Calculated properties

Task: estimate the DFT-LDA result for Fe₃Mo₃Ge₂ (space group Pmmm) (-4.5% [100] uniaxial strain) (remark: doubtful).
Answer: calculated electronic band gap 0.00 eV

Q: What does r2SCAN meta-GGA give for HgBaAsF (space group P4/nmm)?
A: The calculated electronic band gap is 0.00 eV.

Task: estimate the PBE0 result for SnSi2Ge3 (space group I-4m2) (-0.75% biaxial strain in the (001) plane) (remark: doubtful: the step to a band edge, which was taken from another method's bands, may not hold here).
Answer: calculated electronic band gap 1.46 eV

Task: estimate the HSE06 hybrid DFT result for Sn3Ge3As8 (space group R3) (remark: doubtful: the step to a band edge, which was taken from another method's bands, may not hold here).
Answer: calculated electronic band gap 0.34 eV

As measured, unstrained NaBr (NaCl structure, Fm-3m) has a band gap of 7.5 eV (approximate value).
Q: What does GW (G0W0 from PBE) give for B1 sodium bromide (ε_biax = +4.5% in the (001) plane, all other strains zero)?
A: The calculated electronic band gap is 6.30 eV.

Task: estimate the DFT (PBEsol) result for NiCoMn₂P₂ (space group P2₁/m) (+4.5% [001]/[010] shear strain).
Answer: calculated electronic band gap 0.00 eV

Q: What does rev-vdW-DF2 give for NbRe₃S₅Se₃ (space group P3m1)?
A: The calculated electronic band gap is 0.00 eV.

Q: What does DFT (PBEsol) give for AlIn₂As₂Sb (space group Imm2) (biaxially strained by -2.4% in the (010) plane)?
A: The calculated electronic band gap is 0.00 eV.